crystal & system & theory & remark & result \\
\hline
wurtzite GaN & substitutional Ge impurity at the N site, charge 0, spin 1/2, about C1 symmetry, nucleus: Ga with 4 N at 1.93 to 1.95 Å, 4.94 Å from the atom with the most spin & r2SCAN on HSE06 geometries & the isotropic part lacks core polarization; in a test radical the isotropic part was over 25% off the all-electron value & isotropic hyperfine parameter a(⁶⁹Ga) 28.4 MHz; ⁶⁹Ga anisotropic hyperfine parameter b (A∥ = a + 2b) 3.22 MHz \\
rutile-phase TiO2 with 1 substitutional Zr on the Ti sublattice per 8-formula-unit supercell & (001) film at -2% biaxial strain, space group C2, the ideal rutile cell's axes a ≤ b, single domain at 0 K and fixed strain & LDA & the same calculation in r2SCAN+rVV10 missed its lab check; functionals disagree on whether it's polar; the cell is polar, so this may be a frozen ferroelectric's response; undoped rutile TiO2 comes out much too soft & average static dielectric constant 187; static out-of-plane permittivity 221; a-axis static dielectric constant 170; static dielectric constant along b 170; static relative permittivity along the c axis 221 \\
Langmuir–Hinshelwood step AlI(a) + H(a) → Al(a) + HI(a) on the Al-terminated (110) face of Al3Ti & - & harmonic transition-state theory on optB88-vdW//rev-vdW-DF2 & the same calculation in rev-vdW-DF2 missed its lab check on barriers; only an estimate, as no saddle converged & log10 of the site-normalized forward rate constant in s⁻¹ at unit coverages, 200 °C -7.3; log10 of the site-normalized forward rate constant in s⁻¹ at unit coverages, 300 °C -3.7; log10 of the site-normalized forward rate constant in s⁻¹ at unit coverages, 400 °C -1.1; base-10 logarithm of the per-site reverse rate constant in s⁻¹ at 300 °C and unit coverages 9.0 \\
rutile TiO2 supercell (8 formula units) containing 1 oxygen vacancy and 2 Sc substituting for Ti & lowest-energy configuration found, (110) film coherently strained to SnO2, space group Cm, ideal rutile axes with a ≤ b, single domain at 0 K and constant strain & r2SCAN+rVV10 with PBEsol's Born charges and ε∞ & this method missed its lab check; for one orientation of the dopants; the cell is polar, so this may be a frozen ferroelectric's response; undoped rutile TiO2 comes out much too soft & average static dielectric constant 59.7; static out-of-plane permittivity 28.7; a-axis static dielectric constant 52.9; static dielectric constant along b 55.4; static relative permittivity along the c axis 70.8 \\
clean (110) surface of molybdenum & bis(ethylbenzene)molybdenum adsorbed on a full inhibitor layer of pyridine (bound by pyridine → C5H4N* + ½ H2; 4.6 per nm²), 1.54 nm² surface unit cell & r2SCAN+rVV10 & not checked against measurements; a structure isn't fully relaxed & ΔE_ads for the molecularly adsorbed state (negative = stable) -0.80 eV \\
missing O atom with N added, near the boundary of amorphous HfO2 on amorphous In2O3 & 1.3 angstroms inside the In2O3 (amorphous) from interface 1 & HISS & one site in one model; a nearby site is lower; a lower state of another sort isn't counted; a lower structure may be missing; includes a wider rearrangement of the stack; an unsure charge correction; not checked against measurements & ΔE of the passivation reaction with N2 molecules as reference, E_F = midgap of a-In2O3 (ΔE < 0 exothermic) -0.61 eV; energy of reaction for passivation from NH3 with 3/2 H2 given off, Fermi energy at midgap of amorphous In2O3 (negative = exothermic) 0.62 eV \\
gas-phase reaction Zr(MeCp)F3 → Zr(MeCp)F2 + F & - & a collision-limit estimate on ωB97M(2)//PBE0-D3(BJ) & not checked against measurements & upper-bound log10 k(p→∞) at 200 °C, with k in s⁻¹ -51.5; upper-bound log10 k(p→∞) at 300 °C, with k in s⁻¹ -39.6; upper-bound log10 k(p→∞) at 400 °C, with k in s⁻¹ -31.1 \\
gas-phase oxidative addition Rh(C2H4)(acac) + H2O → RhH(C2H4)(acac)(OH) & acac: acetylacetonate & PW6B95-D3(BJ)//ωB97X-D3(BJ) & the same calculation in ωB97M-V missed its lab check on transition metals' reaction enthalpies; a species has a lower, rearranged form & Δ_rH(298 K) -19.5 kJ mol⁻¹ \\
SiH3SiH2 adsorbed on Ru/Si-terminated CsCl-type RuSi(110) & - & rev-vdW-DF2 & a bond is so stretched that an adsorbate may be little more than its pieces; some starts fell apart, so it may be short-lived & shortest Si-Ru distance (adsorbate Si, surface Ru) 2.41 Å; nearest-neighbor distance from adsorbate Si to surface Si 2.93 Å; shortest H-Ru distance (adsorbate H, surface Ru) 1.73 Å; d_max(Si-H) within the adsorbate 1.73 Å \\
initially bare Ge(100), with buckled dimers (p(2×2)), after adsorbing 6.3 HBr per nm² & 1.28 nm² cell & r2SCAN+rVV10 & a rebuilt layer, which a real surface needn't reach; from a provisional projection & H-Ge ICOHP (avg.), added H attached to 1 Ge -6.12 eV; mean BO(H–Ge) by ICOBI, added H bonded to 1 Ge 0.91 \\
low-k organosilicate glass (SiCOH) with a 1:1 CH3:Si ratio (Si22C22O33H66 supercell) & reaction Si-O + HF → Si-F + H-O of one molecule with one Si-O bond, attack at the Si of one SiO2C2 unit, 1.64 Å bond picked for low saddle-point energy, leaving O shared by 2 Si with a bridging angle of 137° & PBE0-D3(BJ) on r2SCAN+rVV10 geometries & the glass is a bond-switching model & computed gamma-point energy gap of the simulation cell before exposure to the molecule 7.65 eV; computed reactant-state energy gap of the cell at the Gamma point (molecule alongside) 7.92 eV; computed product-state energy gap of the cell at the Gamma point 7.92 eV \\
rock salt MgO & Pt interstitial & r2SCAN with HSE06 band edges & a lower state may be missing; the guest may have taken a host atom's site; a further charge may be stable & highest stable charge state 4 e \\
the reaction acac* + N2H4* → Hacac* + NH2NH* on Cu(111) & Hacac: acetylacetone (enol), acac: acetylacetonate & rev-vdW-DF2 & - & d(N–H) at the transition state for the bond being cleaved 1.96 Å; d_TS(O-H), forming bond 1.01 Å; transition-state imaginary-mode wavenumber with immobile slab atoms, sign dropped 102 cm-1; q_ads(TS), net Bader charge -0.41 e; ZPE difference between transition state and initial state -0.04 eV \\
beta-Ga2O3 & O interstitial, charge 0, on the O site with 3 Ga at 1.84 to 1.94 Å, atom: O with 3 Ga at 1.84 to 1.92 Å, 2.5 Å from the defect & HSE06 ΔSCF on r2SCAN geometries & such values missed their lab check & O 1s BE shift referenced to the same crystallographic site in the pristine host -0.25 eV; ΔE_B(O 1s) relative to the perfect-crystal O site average -0.48 eV \\
amorphous Si3N4 with surface densities of 4.3 NH2 and 4.3 NH per nm² & reaction [C11H19O2]* + RuO4 → [C11H19O2]O2RuO2* at a full inhibitor layer of 2,2,6,6-tetramethyl-3,5-heptanedione (enol) (bound by Hthd + NH2* → C11H19O2* + NH3; 1.7 per nm²), less one molecule per cell,, 10 Pa gas pressure, 1.16 nm² cell & transition-state theory on rev-vdW-DF2//r2SCAN+rVV10 & not checked against measurements; its edge-sharing tetrahedra may be unusually reactive; one patch of a glass that a learned potential made; the product can fall back, so it assumes a further step that takes 1 s; the reference layer relaxed to a lower form; the slab has a lower form; with estimated vibrations & log10 of the site-normalized net reaction rate in s⁻¹ at 150 °C, with competing channels neglected 0.8; log10 of the site-normalized net reaction rate in s⁻¹ at 250 °C, with competing channels neglected -1.7; log10 of the site-normalized net reaction rate in s⁻¹ at 350 °C, with competing channels neglected -3.5 \\
a 2-atom Ir cluster on bare IrO2(110) & lowest heaped or upright form & r2SCAN+rVV10 & the thin slab distorts & min. d(Ir–Ir), intracluster 2.23 Å; shortest distance to a surface O atom 2.05 Å; sum of the Bader charges of the cluster atoms 0.62 e; μ_spin(cluster), Hirshfeld 2.2 μ_B; cluster–support adhesion energy, E_adh (gas-phase cluster fixed in the adsorbed geometry as reference, positive for binding) 4.36 eV \\
polar orthorhombic (Pca21) Hf0.5Zr0.5O2 & (101) film at -1% biaxial strain, one quasi-random Hf16Zr16O64 cell & r2SCAN+rVV10 & not checked against measurements & mean static relative permittivity at constant strain 22.2; out-of-plane static dielectric constant at fixed strain 22.2; mean optical dielectric constant 4.90; low-frequency dielectric constant along [100], the long axis, at constant strain 19.7; ε_22(0), electronic plus ionic, at fixed strain 23.4; static dielectric constant parallel to the polarization axis c at constant strain 23.4 \\
Cu2O(100) with 5.6 bridging OH per nm² (a model of copper's native oxide) & reaction CoCp2 → C10H9Co* + H* (by C-H scission; CoCp2 = bis(cyclopentadienyl)cobalt), 1.43 nm² cell & rev-vdW-DF2//r2SCAN+rVV10 & r2SCAN+rVV10 missed its lab check on barriers; a higher saddle may lie on the way & surface reaction barrier starting from the adsorbed state 1.25 eV; transition-state energy referenced to the reactants at infinite separation 0.64 eV \\
methylated amorphous SiO2 with 2.8 Si-CH3/nm² and 1.4 OH/nm² (model of SiOCH) & reaction OH* + pyrrole → NC4H4* + H2O, 10 Pa gas pressure, 1.45 nm² cell & transition-state theory on ωB97M-V//r2SCAN+rVV10 & r2SCAN+rVV10 missed its lab check on sticking probabilities; one patch of a glass that a learned potential made; the slab may have a lower form & log10 of the site-normalized net reaction rate in s⁻¹ at 150 °C, with competing channels neglected -16.2; log10 of the site-normalized net reaction rate in s⁻¹ at 250 °C, with competing channels neglected -13.2; log10 of the site-normalized net reaction rate in s⁻¹ at 350 °C, with competing channels neglected -11.1; log10 of the site-normalized net reaction rate in s⁻¹ at 450 °C, with competing channels neglected -9.5 \\
clean (0001) surface of ruthenium & reaction Hf(OtBu)4 → Hf(OtBu)3* + OtBu* (Hf(OtBu)4 = tetrakis(tert-butoxo)hafnium) at a full inhibitor layer of trimethoxy(propyl)silane (bound by Si(nPr)(OMe)3 → SiC6H15O3* + ½ H2; 1.9 per nm²), less one molecule per cell,, 10 Pa gas pressure, 1.57 nm² cell & transition-state theory on rev-vdW-DF2//r2SCAN+rVV10 & not checked against measurements; the product can fall back, so it assumes a further step that takes 1 s; with estimated vibrations & log10 of the site-normalized net reaction rate in s⁻¹ at 150 °C, with competing channels neglected -22.8; log10 of the site-normalized net reaction rate in s⁻¹ at 250 °C, with competing channels neglected -21.8; log10 of the site-normalized net reaction rate in s⁻¹ at 350 °C, with competing channels neglected -21.1 \\
atomic H on the W(110) surface & 1.8 H atoms/nm², most stable site & RPBE on rescaled rev-vdW-DF2 geometries & the same calculation in rev-vdW-DF2 missed its lab check on pure metals & dissociative adsorption energy of gaseous H2 per H atom (negative for exothermic adsorption) -0.61 eV \\
cubic diamond (C) & substitutional S impurity, charge state +1, 1 unpaired electron, free-carrier scattering neglected, defect concentration 1 × 10²⁰ cm⁻³ & HSE06 (partly with r2SCAN force constants) + T-matrix and Boltzmann transport & the same calculation in r2SCAN missed its lab check on dopants that give free carriers; leaves out scattering by the defect's spin or reorientation; from a small supercell, whose images affect the defect strongly; the force constants are rough & average inverse relaxation time for phonon-defect scattering at 4 THz (mass term only) 0.12 ns⁻¹; average inverse relaxation time for phonon-defect scattering at 6 THz (mass term only) 0.75 ns⁻¹; average inverse relaxation time for phonon-defect scattering at 8 THz (mass term only) 3.1 ns⁻¹; average inverse relaxation time for phonon-defect scattering at 12 THz (mass term only) 42 ns⁻¹; average inverse relaxation time for phonon-defect scattering at 16 THz (mass term only) 130 ns⁻¹; average inverse relaxation time for phonon-defect scattering at 24 THz (mass term only) 63 ns⁻¹ \\
gaseous C2H3Cl & name: chloroethylene & r2SCAN-D4//ωB97X-D3(BJ) & - & adiabatic ionization energy (AIE) 9.63 eV \\
Sr-doped polar orthorhombic ZrO2 (Pca2₁) with Sr on 3.12% of cation sites and charge-compensating vacancies on 1.56% of O sites & (001) layer strained biaxially by +1%, random alloy modelled by a single Zr31SrO63 SQS, no domain walls, long axis as 1 and polarization direction as 3, fluorite taken as the nonpolar reference & GGA-PBEsol & not checked against measurements & d33,f along the film normal -5.31 pm/V \\